{"formula": "rhombohedral TaLi7O6", "sg": "No. 146", "case": "-1.5% strain along the [0001] axis, no transverse cell relaxation", "xc": "HSE06@PBE", "theoretical direct band gap [eV]": 6.764}